Computed values

Within r²SCAN, Pt₆RhRu (space group C2/m) is found to have a nearest neighbours (Ru–Pt) of 2.74 Å, a nearest neighbours (Pt–Pt) of 2.75 Å and a nearest neighbours (Rh–Pt) of 2.76 Å. Within r²SCAN+rVV10 shifted to the HSE06 gap, NbAgBa₃S₆ (space group R3̄c) is found to have a refractive index at 589 nm (across c) of 3.56 and a refractive index at 589 nm (along c) of 3.41. Within r²SCAN, Pt₆UY (space group P4/mmm) is found to have an absorption of a small sphere in water (400 to 700 nm) of 6.4 μm²/μm³ and an absorption of a small sphere in water (700 to 1350 nm) of 2.4 μm²/μm³. ZnMgGeO₄ (space group Imma) was studied in r²SCAN, where its bulk over shear modulus equals 2.03, its longitudinal sound speed equals 7.63 km/s, its transverse sound speed equals 4.16 km/s, its mean sound speed equals 4.64 km/s, its Debye temperature equals 638 K and its minimum lattice thermal conductivity equals 1.9 W/(m K). Within r²SCAN, Mg₂Cu₃SbO₆ (space group R3̄c) is found to have a nearest neighbours (Cu–O) of 1.84 Å, a nearest neighbours (Sb–O) of 2.00 Å and a nearest neighbours (Mg–O) of 2.09 Å. Within r²SCAN+U, CoV3O8 (space group P1) is found to have a field gradient Vzz (Co) of -0.51 ×10²¹ V/m², a field gradient's asymmetry (Co) of 0.50, a quadrupole coupling size (Co) of 5.20 MHz and a highest NQR line (Co) of 1.09 MHz. Within r²SCAN+U, FeMnLi₃O₆ (space group C2) is found to have a Curie temperature of 44 K, a mean field temperature of 92 K and a Curie Weiss temperature of -54 K. V₂Ti₄Si₃C₃ (space group C2/c) was studied in r²SCAN, where its mean interband ε2 from 800 to 2500 nm equals 29. TaSnSb (space group Fddd) was studied in r²SCAN, where its electrons per atom (filled shells, Ta 5d) equals 4.2, its band centre from the Fermi level (filled shells, Ta 5d) equals -2.76 eV, its electrons per atom (filled shells, Sn 5s) equals 1.4, its band centre from the Fermi level (filled shells, Sn 5s) equals -7.75 eV, its electrons per atom (filled shells, Sn 5p) equals 2.6 and its band centre from the Fermi level (filled shells, Sn 5p) equals -3.52 eV. NiCoY₂Si₄ (space group Amm2) was studied in r²SCAN, where its mean Bader charge (Y) equals 1.69 e, its mean Bader charge (Co) equals -1.06 e, its mean Bader charge (Ni) equals -1.01 e and its mean Bader charge (Si) equals -0.33 e. W₂As₃ (space group C2/m) was studied in r²SCAN, where its interband ε2 (3 eV) equals 15 and its interband ε2 (5 eV) equals 18. Within r²SCAN, Y₈Si₃PS₄ (space group R3̄m) is found to have an interband ε2 (0.5 eV) of 5.3, an interband ε2 (0.75 eV) of 6.9, an interband ε2 (1 eV) of 7.8, an interband ε2 (1.25 eV) of 11, an interband ε2 (1.5 eV) of 11 and an interband ε2 (2 eV) of 9.8. Within r²SCAN, Zn₂Ni₃Hf₂ (space group R3̄m) is found to have a field gradient Vzz (Hf) of 25.3 ×10²¹ V/m², a field gradient's asymmetry (Hf) of 0.00, a quadrupole coupling size (Hf) of 2065 MHz, a highest NQR line (Hf) of 442 MHz, a field gradient Vzz (Zn) of -4.35 ×10²¹ V/m² and a field gradient's asymmetry (Zn) of 0.00. Mn₂Sr₂O₄Te (space group Pnma) was studied in r²SCAN, where its elastic constant (C44) equals 26.4 GPa, its elastic constant (C55) equals 45.4 GPa and its elastic constant (C66) equals 33.7 GPa. Within r²SCAN+rVV10, Tb5Sb3 (space group P63/mcm) is found to have a resistivity times mean free path along worst axis of 34.1 ×10⁻¹⁶ Ω m². CuTlKBr₆ (space group P1) was studied in r²SCAN+rVV10, where its distance to the next valence band of its spin equals 0.12 eV. Within r²SCAN, In₅Ni₂Ca (space group Immm) is found to have an interband ε2 (0.5 eV) of 36, an interband ε2 (0.75 eV) of 43, an interband ε2 (1 eV) of 48, an interband ε2 (1.25 eV) of 36, an interband ε2 (1.5 eV) of 29 and an interband ε2 (2 eV) of 18. Within r²SCAN, Mg5RhIn2 (space group I4/mmm) is found to have a permittivity at 633 nm (ε1) of -17 and a permittivity at 633 nm (ε2) of 16. AuNi₂Y₂ (space group Cmmm) was studied in r²SCAN, where its plasma frequency equals 4.51 eV, its rms Fermi velocity equals 4.62 ×10⁵ m/s, its resistivity times mean free path equals 11.7 ×10⁻¹⁶ Ω m², its lowest plasma frequency equals 4.36 eV, its highest plasma frequency equals 4.71 eV and its resistivity times mean free path along best axis equals 10.9 ×10⁻¹⁶ Ω m². Ba₂PuO₁₀As₂ (space group C2/m) was studied in r²SCAN shifted to the HSE06 gap, where its refractive index at 589 nm (along b) equals 1.76, its refractive index at 589 nm (perpendicular to the bc plane) equals 1.78 and its refractive index at 589 nm (along c) equals 1.87. Sr3Th3PuN8 (space group R-3m) was studied in r²SCAN shifted to the HSE06 gap, where its refractive index at long wavelengths equals 2.47, its electronic permittivity equals 6.09, its refractive index at 589 nm equals 2.67, its birefringence at long wavelengths equals 0.262, its birefringence at 589 nm equals 0.369 and its onset of direct absorption at 1 per μm equals 2.42 eV. Within r²SCAN, SnLaBa (space group I4/mmm) is found to have a colour CIELAB (L*) of 71, a colour CIELAB (a*) of 0.00, a colour CIELAB (b*) of -2 and a colour CIELAB (C*) of 2. Tl2InCl3 (space group Cmcm) was studied in r²SCAN+rVV10 shifted to the HSE06 gap, where its refractive index at 589 nm (along a) equals 2.38, its refractive index at 589 nm (along b) equals 2.36 and its refractive index at 589 nm (along c) equals 2.35. Within r²SCAN+U, Pb₂MoP₃O₁₁ (space group P2₁/c) is found to have a sizes of spin moments (with spin-orbit coupling, Mo) of 1.76 μB.